Simulation summary

r²SCAN+rVV10 run on Ba3Ca3Sb2N2(10-10) (P63/mmc) finished: valence band maximum below the vacuum level = 3.1 eV
r²SCAN+rVV10 run on SrGa2P2 (R-3m), (10-14) surface finished: valence band maximum below the vacuum level = 3.2 eV
r²SCAN+rVV10 run on Hg2Cd2ZnSe5(1 0 -1) (C2) finished: valence band maximum below the vacuum level = 5.6 eV
DFT-r2SCAN run on AlTaO4 (aluminum tantalate) (C2/m), (0 0 1)-oriented surface finished: valence band maximum below the vacuum level = 7.2 eV